{"compound": "Re", "space_group": "P6₃/mmc", "system": "unsupported 3.11-nm-thick nanosheet with (101̄0) faces, made, 26-atomic-layer slab, Re-terminated on both sides with an unrelaxed first interlayer spacing of 0.80 Å", "method": "RPBE on rescaled r2SCAN geometries", "remark": "not checked against measurements", "per-atom excess energy E_exc vs. bulk (0 K) [eV atom⁻¹]": 0.163, "excess energy normalized by the nominal surface area at 0 K [J m⁻²]": 2.72}
{"compound": "α-cristobalite SiO₂(101) surface with 4.9 single silanols/nm²", "system": "etch step (*NH)Si(CH3)3 + H2O(g) → *NH2 + Si(CH3)3(OH)(g) (H2O breaking the last Si-N back bond), 1.63 nm² surface cell", "method": "transition-state theory on r2SCAN+rVV10", "remark": "this method missed its lab check on barriers; a lower path may exist", "common logarithm of the rate in s⁻¹ per empty site for crossing the barrier from the gas at 1 Torr and 250 °C": -5.0, "common logarithm of the rate in s⁻¹ per empty site for crossing the barrier from the gas at 1 Torr and 600 °C": -2.6, "log10 of the forward rate constant (s⁻¹) at 25 °C, starting from the adsorbed reactant": -10.2, "log10 of the forward rate constant (s⁻¹) at 250 °C, starting from the adsorbed reactant": -1.1, "log10 of the forward rate constant (s⁻¹) at 600 °C, starting from the adsorbed reactant": 3.7}
{"compound": "reaction Ti(N(CH3)2)2Cl2* → Ti(N(CH3)2)2Cl* + Cl* on Al-terminated Al3Ti(110) precovered with 17.1 Al per nm²", "system": "surface cell area 1.4 nm²", "method": "harmonic transition-state theory on RPBE//rev-vdW-DF2", "remark": "may be too fast, as any rise to the separated fragments isn't counted; the reactant is unbound in this method, so this means little", "log10(k1/s⁻¹), forward step, T = 200 °C": 11.7, "log10(k1/s⁻¹), forward step, T = 300 °C": 12.0, "log10(k1/s⁻¹), forward step, T = 400 °C": 12.2}
{"compound": "Ga1 In1 O4 Zn1", "space_group": "P2/m", "system": "Zn_Ga-V_O, Ga and Zn ordered in rows, charge 0, spin 1/2, on the O site with 2 Ga and 2 Zn at a mean 1.99 Å, about Cs symmetry, nucleus: In with 6 O at 2.15 to 2.21 Å, 3.57 Å from the atom with the most spin, mean of 2 alike", "method": "r2SCAN on HSE06 geometries", "remark": "this charge is never the stable one", "CQ(¹¹⁵In) [MHz]": 135, "site spin magnetisation (Voronoi-cell integration) [electrons]": 0.003}
{"compound": "NiCp(NO) adsorbed on Ni-terminated δ-Ni2Si(100) (axes b < a < c) precovered with 7.6 H per nm²", "system": "surface cell area 1.05 nm²", "method": "r2SCAN+rVV10//rev-vdW-DF2", "remark": "the same calculation in rev-vdW-DF2 missed its lab check on clean surfaces; the layer rearranges into a higher form than its reference, and a lower one may exist; an adsorbate's ring lies on the surface, and has nearly left its metal", "change in adsorption energy relative to the clean surface (positive = weaker binding) [eV]": 0.58}
{"compound": "a free-standing (101) film of 6 cation layers cut from anatase (I41/amd) TiO2", "system": "2×1 cell, bare, doped with 1 Zn for Ti and 1 O vacancy per 39 Å² cell, dopants in the outermost cation layer", "method": "one-shot HSE06 on r2SCAN+rVV10 orbitals and geometries", "remark": "not checked against measurements; the k-mesh can miss a band edge", "vacuum level on the side nearer the dopants minus the valence band edge energy [eV]": 8.08, "ionization potential on the side away from the dopants [eV]": 8.25}
{"compound": "rock-salt MgO", "system": "As_Mg center, neutral charge state with 1 unpaired electron", "method": "hybrid DFT (HSE06)", "As–O distance to the 4 nearest O neighbors [angstrom]": 2.16, "longitudinal force constant ΦL(As–O) for the 4 O atoms nearest to As [eV/Å²]": 1.0, "As–O distance (5th to 6th nearest O atoms) [angstrom]": 2.35, "As–O stretching force constant for the 5th to 6th nearest O atoms [eV/Å²]": 3.7}
{"compound": "bare monoclinic-phase ZrO₂ (1̄11) substrate", "system": "Cl atom (bonded to Si; 3.8 Å above the adsorbate-free surface's top heavy atom) of intact adsorbed SiCl4, adsorption density 0.75 nm⁻²", "method": "HSE06 ΔSCF on r2SCAN+rVV10 geometries", "remark": "not checked against measurements; at best metastable, as a reacted form is lower", "Cl 2p3/2 binding energy shift relative to Cl bonded to Si in gas-phase SiCl₄ [eV]": -3.08}
{"compound": "clean RuAl(110)", "system": "ordered monolayer of the phosphonic acid C18H39O3P (R-PO(OH)2 → RPO3H* + ½ H2, R = octadecyl), 3.99 molecules/nm², 1 per cell", "method": "r2SCAN+rVV10 on rev-vdW-DF2 geometries", "remark": "not checked against measurements; r2SCAN+rVV10's magnetism here may be an artefact", "reaction energy per molecule relative to the uncoated surface and gas-phase molecules (negative = favorable) [eV]": -3.42, "φ (uncoated substrate) [eV]": 4.80}
{"compound": "the reaction MoCp(CO)2(NO)* → Mo(cyclo[CCHCHCHCH])(CO)2(NO)* + H* on Mo(321) precovered with 10.8 O per nm²", "system": "1.67 nm² cell", "method": "rev-vdW-DF2", "remark": "the barrier may be too high, as the path starts above the reactants' lowest state", "stretched C-H bond length in the TS geometry (bond breaking) [angstrom]": 1.56, "magnitude of the imaginary frequency at the transition state in the rigid-slab approximation [cm⁻¹]": 984, "net Bader charge of the adsorbate at the transition state [e]": -3.21, "zero-point vibrational energy correction to the forward reaction barrier [eV]": -0.19}
{"compound": "gas-phase acac-for-silyl exchange Pt(acac)2 + SiHCl₃ → Pt(SiCl₃)(acac) + Hacac", "system": "Hacac: acetylacetone (enol), acac: acetylacetonate", "method": "PBE0-D3(BJ)//ωB97X-D3(BJ)", "remark": "not checked against measurements; an atom bridges the metal and another atom in the product", "enthalpy of reaction at 298 K [kJ/mol]": 32.3}
{"compound": "initially clean W(110) with 7.1 F atoms added per nm²", "system": "recoil ejection of WF2 from the surface, 12.25 eV outward recoil normal to the surface applied to all of WF₂ including shared ligands, one trajectory, 10 W-W and 3 F-W bonds to the surface, W 1.55 Å below the highest atom, A = 0.85 nm², T = 0 K", "method": "r2SCAN molecular dynamics", "kinetic energy of the WF₂ centre-of-mass motion normal to the surface after 184.49 fs [eV]": 1.31, "kinetic energy of the WF₂ centre-of-mass motion normal to the surface after 236.79 fs [eV]": 0.80, "kinetic energy of the WF₂ centre-of-mass motion normal to the surface after 302.17 fs [eV]": 0.67}